Simulation summary

DFT (r2SCAN) gives monoclinic HfO2 (P21/c) (+1.2% biaxial strain in the (001) plane) a mean in-plane stress σ∥ (positive = tensile) of 5.282 GPa. DFT-PBE gives GeSi3 (Pm, no. 6) ((001) plane strained biaxially by -3%) a mean in-plane stress σ∥ (positive = tensile) of -6.572 GPa. DFT (LDA) gives Cd6Se5Te (Cm, no. 8) (under biaxial strain of +1.6% in the (100) plane, other dimensions fixed) a mean in-plane stress σ∥ (positive = tensile) of 1.840 GPa. DFT-PBEsol gives the tungsten molybdenum nitride W2Mo3N5 (P-6m2, no. 187) (under biaxial strain of +1.6% in the (0001) plane, other dimensions fixed) a mean in-plane stress σ∥ (positive = tensile) of 12.53 GPa. DFT (LDA) predicts that SiGe (Pmm2, no. 25) ((001) plane strained biaxially by +3%) has a mean in-plane stress σ∥ (positive = tensile) of 4.104 GPa. DFT-PBEsol predicts that anatase TiO2 (I41/amd) (+1.5% biaxial strain in the (001) plane, other dimensions held) has a mean in-plane stress σ∥ (positive = tensile) of 7.006 GPa. DFT-PBE predicts that the indium scandium oxide In3ScO6 (R3, no. 146) (under biaxial strain of -3% in the (0001) plane, other dimensions fixed) has a mean in-plane stress σ∥ (positive = tensile) of -13.89 GPa. DFT-PBEsol gives WMoSi4 (P2) (+3% biaxial strain in the (001) plane, other dimensions held) a mean in-plane stress σ∥ (positive = tensile) of 13.28 GPa. DFT-PBEsol gives GeSi2N4 (P21/m, no. 11) ((001) plane strained biaxially by -3.6%) a mean in-plane stress σ∥ (positive = tensile) of -16.23 GPa. DFT-PBEsol predicts that Cd2SnSiO6 (R3) (-2.4% biaxial strain in the (10-10) plane) has a mean in-plane stress σ∥ (positive = tensile) of -6.187 GPa. DFT-PBE predicts that pyrochlore cadmium pyroantimonate (under biaxial strain of -3% in the (001) plane, other dimensions fixed) has a mean in-plane stress σ∥ (positive = tensile) of -12.50 GPa. DFT (LDA) gives Ag6InSn intermetallic (P4/mmm, no. 123) ((001) plane strained biaxially by +1.5%) a mean in-plane stress σ∥ (positive = tensile) of 0.315 GPa. DFT (LDA) predicts that Ga3Al3N2P4 (Cm, no. 8) (under biaxial strain of +1.6% in the (010) plane, other dimensions fixed) has a mean in-plane stress σ∥ (positive = tensile) of 3.985 GPa. DFT (r2SCAN) gives the cadmium titanium tin oxide Cd2TiSnO6 (R3, no. 146) ((0001) plane strained biaxially by +1.6%) a mean in-plane stress σ∥ (positive = tensile) of 5.131 GPa. DFT-PBEsol gives In2AsSb (P-4m2, no. 115) (under biaxial strain of +3% in the (001) plane, other dimensions fixed) a mean in-plane stress σ∥ (positive = tensile) of 2.757 GPa. DFT-PBE predicts that the tungsten molybdenum oxide W3MoO12 (Pmm2, no. 25) ((001) plane strained biaxially by -2.4%) has a mean in-plane stress σ∥ (positive = tensile) of -8.625 GPa. DFT-PBEsol predicts that hafnium germanate (HfGeO4) (Pmn21, no. 31) (under biaxial strain of +1.6% in the (001) plane, other dimensions fixed) has a mean in-plane stress σ∥ (positive = tensile) of 4.271 GPa. rigid-ion Morse (force field) gives GeSiO4 (C2, no. 5) ((001) plane strained biaxially by -0.8%) a mean in-plane stress σ∥ (positive = tensile) of -0.911 GPa. DFT (r2SCAN) gives Hf3Ti3N4O6 (Cm) (+2.4% biaxial strain in the (001) plane, other dimensions held) a mean in-plane stress σ∥ (positive = tensile) of 10.61 GPa. DFT-PBEsol gives Ge3Si3N8 (P-6, no. 174) ((0001) plane strained biaxially by +1.5%) a mean in-plane stress σ∥ (positive = tensile) of 6.826 GPa. DFT (r2SCAN) gives the barium titanium lead oxide Ba2TiPbO6 (Amm2, no. 38) ((001) plane strained biaxially by +3%) a mean in-plane stress σ∥ (positive = tensile) of 6.978 GPa. DFT-PBEsol predicts that orthorhombic ZnGeN2 (Pna21) (-1.5% biaxial strain in the (001) plane) (remark: doubtful) has a mean in-plane stress σ∥ (positive = tensile) of -6.246 GPa. DFT-PBEsol gives LaLuO3 (P21/m) (+2% biaxial strain in the (001) plane, other dimensions held) a mean in-plane stress σ∥ (positive = tensile) of 4.715 GPa. DFT-PBE gives the beryllium cobalt oxide BeCo2O3 (Imm2, no. 44) ((001) plane strained biaxially by -3%) (remark: doubtful) a mean in-plane stress σ∥ (positive = tensile) of -3.944 GPa.